Calculated properties

A Zr atom occupying a C lattice site in β-silicon carbide (using elemental reference phases for the atomic chemical potentials) was studied in HSE06 hybrid DFT (remark: a hybrid suits this metal reservoir poorly; not checked against measurements), where its defect formation enthalpy with the Fermi energy at midgap equals 8.23 eV, its thermodynamically stable charge state at E_F = E_VBM + E_g/2 equals 2 e, its formation energy at the VBM for charge state +4 equals 5.45 eV, its formation energy at the VBM for charge state +3 equals 5.56 eV, its formation energy at the VBM for charge state +2 equals 6.00 eV and its formation energy at the VBM for charge state +1 equals 7.44 eV.

A Pb atom occupying a Ga lattice site in beta-gallium oxide (space group C2/m) (4i site, CN = 6 (O), d_avg = 2.00 Å, each μ equal to that of the pure element) was studied in r²SCAN with HSE06 band edges (remark: not checked against measurements), where its defect formation enthalpy with the Fermi energy at midgap equals 3.17 eV and its thermodynamically stable charge state at E_F = E_VBM + E_g/2 equals 1 e.

Within HSE06 hybrid DFT, a Si interstitial defect in 2H-molybdenum ditelluride (using elemental reference phases for the atomic chemical potentials) (remark: a lower state may be missing; not checked against measurements) is found to have a defect formation enthalpy with the Fermi energy at midgap of 0.78 eV, a thermodynamically stable charge state at E_F = E_VBM + E_g/2 of 0.00 e and a formation energy at the VBM for charge state 0 of 0.78 eV.

Within r²SCAN+rVV10 with HSE06 band edges, an Al atom occupying an In lattice site in zinc-blende indium arsenide (space group F4̄3m) (using elemental reference phases for the atomic chemical potentials) (remark: not checked against measurements) is found to have a defect formation enthalpy with the Fermi energy at midgap of -0.40 eV and a thermodynamically stable charge state at E_F = E_VBM + E_g/2 of 0.00 e.

Within HSE06 hybrid DFT, Er on Ga's site in zinc-blende GaAs (space group F-43m) (with the pure elements as reservoirs) (remark: the guest's 4f shell is frozen; not checked against measurements) is found to have a defect formation enthalpy with the Fermi energy at midgap of -0.21 eV, a thermodynamically stable charge state at E_F = E_VBM + E_g/2 of 0.00 e and a formation energy at the VBM for charge state 0 of -0.21 eV.

Within r²SCAN+rVV10 with HSE06 band edges, N on Sb's site in AlSb (space group F-43m) (with the pure elements as reservoirs) (remark: not checked against measurements) is found to have a defect formation enthalpy with the Fermi energy at midgap of 0.42 eV and a thermodynamically stable charge state at E_F = E_VBM + E_g/2 of 0.00 e.

Cl on F's site in alpha-AlF3 (space group R-3c) (with the pure elements as reservoirs) was studied in r²SCAN with HSE06 band edges (remark: not checked against measurements), where its defect formation enthalpy with the Fermi energy at midgap equals 4.06 eV and its thermodynamically stable charge state at E_F = E_VBM + E_g/2 equals 0.00 e.

A Ni atom occupying a Hf lattice site in monoclinic hafnium oxide (using elemental reference phases for the atomic chemical potentials) was studied in r²SCAN with HSE06 band edges (remark: not checked against measurements), where its defect formation enthalpy with the Fermi energy at midgap equals 8.40 eV and its thermodynamically stable charge state at E_F = E_VBM + E_g/2 equals -2 e.

Within r²SCAN with HSE06 band edges, interstitial Pd in alpha-Si3N4 (space group P31c) (with the pure elements as reservoirs) (remark: a lower state may be missing; not checked against measurements) is found to have a defect formation enthalpy with the Fermi energy at midgap of 2.74 eV and a thermodynamically stable charge state at E_F = E_VBM + E_g/2 of 0.00 e.

An Al interstitial defect in cubic boron arsenide (using elemental reference phases for the atomic chemical potentials) was studied in rev-vdW-DF2 with HSE06 band edges (remark: a lower state may be missing; not checked against measurements), where its defect formation enthalpy with the Fermi energy at midgap equals 6.31 eV and its thermodynamically stable charge state at E_F = E_VBM + E_g/2 equals 1 e.

Within rev-vdW-DF2 with HSE06 band edges, an Al atom occupying an In lattice site in indium antimonide-I (using elemental reference phases for the atomic chemical potentials) (remark: an unsure finite-size correction; not checked against measurements) is found to have a defect formation enthalpy with the Fermi energy at midgap of -0.25 eV and a thermodynamically stable charge state at E_F = E_VBM + E_g/2 of 0.00 e.

Within rev-vdW-DF2 with HSE06 band edges, a Cl interstitial defect in zinc-blende gallium phosphide (using elemental reference phases for the atomic chemical potentials) (remark: a lower state may be missing; not checked against measurements) is found to have a defect formation enthalpy with the Fermi energy at midgap of 2.11 eV and a thermodynamically stable charge state at E_F = E_VBM + E_g/2 of 1 e.

A K atom occupying a Ge lattice site in α-germanium telluride (using elemental reference phases for the atomic chemical potentials) was studied in HSE06 hybrid DFT (remark: not checked against measurements), where its defect formation enthalpy with the Fermi energy at midgap equals -1.51 eV, its thermodynamically stable charge state at E_F = E_VBM + E_g/2 equals -1 e and its formation energy at the VBM for charge state -1 equals -1.14 eV.

Within r²SCAN+rVV10 with HSE06 band edges, a Ba atom occupying a W lattice site in 2H-tungsten diselenide (space group P6₃/mmc) (using elemental reference phases for the atomic chemical potentials) (remark: not checked against measurements) is found to have a defect formation enthalpy with the Fermi energy at midgap of 4.46 eV and a thermodynamically stable charge state at E_F = E_VBM + E_g/2 of -1 e.

Within r²SCAN with HSE06 band edges, a W interstitial defect in CuAu-ordered GaAlAs₂ (ordered alloy, chemical potentials referenced to the elemental phases) (remark: a lower state may be missing; not checked against measurements) is found to have a defect formation enthalpy with the Fermi energy at midgap of 4.62 eV and a thermodynamically stable charge state at E_F = E_VBM + E_g/2 of 0.00 e.

Within rev-vdW-DF2 with HSE06 band edges, a Na atom occupying a Mg lattice site in magnesium aluminate spinel (using elemental reference phases for the atomic chemical potentials) (remark: not checked against measurements) is found to have a defect formation enthalpy with the Fermi energy at midgap of 3.37 eV and a thermodynamically stable charge state at E_F = E_VBM + E_g/2 of -1 e.